| Compound | Symmetry | Case | Functional | Remark | Result |
|---|---|---|---|---|---|
| Ru2NiB2 | P4/mbm, tetragonal | Ru-site Cu (Cu_{Ru}), 1 out of 16 | r2SCAN | - | mean density of states in a window of roughly ±0.4 eV centred on EF 0.607 states/eV per atom |
| Mg6Zr3Sc5 | Amm2, orthorhombic | - | r2SCAN | - | volume 23.3 Å^3/atom |
| ScRh4Ga3 | R-3m | (10-10) surface, 3.7 Å film | PBEsol | - | theoretical bandgap 0.00 eV |
| Cs2V5O13 | I4mm | - | HSE12s | doubtful | theoretical largest gap near EF 2.994 eV |
| Ti5WZn2 | I4/mmm | (100) surface, 4.5 Å film | PBEsol | - | surface energy per unit area 2.06 J/m^2 |
| La4PtSeS2 | Imma, orthorhombic | - | rMS-RPBEl | - | mean density of states in a window of roughly ±0.4 eV centred on EF 0.658 states/eV per atom |
| Hf3Ti2W | Cmmm, orthorhombic | - | HSE06 | - | volume 19.7 Å^3/atom |
| KNaZnSe2 | C2/c, monoclinic | (001)-oriented surface, d_slab = 10.8 Å | LDA | doubtful: it includes the strain energy of another functional's geometry | surface energy per unit area 0.42 J/m^2 |
| Ag2HgSnS2Se2 | C2, monoclinic | S-site As (As_{S}), 1 out of 8 | r2SCAN | - | substitutional energy 1.20 eV |
| InGa7P8 | Amm2 | neutral Ga vacancy (site 4 of 4), 32-atom cell | r2SCAN | - | theoretical largest gap near EF 1.382 eV; theoretical occupied-unoccupied gap 0.000 eV |
| Mg4Zn3 | R-3, rhombohedral | Mg-site Ag (Ag_{Mg}) (next to 8 Mg and 6 Zn), 1 out of 16 | LDA | - | mean density of states in a window of roughly ±0.4 eV centred on EF 0.296 states/eV per atom |
| Y3ScIr4 | P4/mmm, tetragonal | neutral Sc vacancy (V_{Sc}), 32-atom host supercell | r2SCAN | doubtful | mean density of states in a window of roughly ±0.4 eV centred on EF 0.352 states/eV per atom |
| Sc3Cu2Zn | P4/mmm, tetragonal | Zn-site Hg (Hg_{Zn}), 1 out of 4 | r2SCAN | - | mean density of states in a window of roughly ±0.4 eV centred on EF 0.693 states/eV per atom |
| Co2Hf3Ge4 | C2/m, monoclinic | - | HSE12 | doubtful: a missing or small moment may come from starting with too little spin, or none | mean density of states in a window of roughly ±0.4 eV centred on EF 0.319 states/eV per atom |
| CsCuSe | Cmcm, orthorhombic | (100)-oriented surface, d_slab = 8.2 Å | LDA | - | ionization potential (IP) 2.99 eV |
| Mg6La2Ge3 | P-62m, hexagonal | (10-10)-oriented surface, d_slab = 7.1 Å | HSE06 | doubtful: it includes the strain energy of another functional's geometry | surface energy per unit area 0.96 J/m^2 |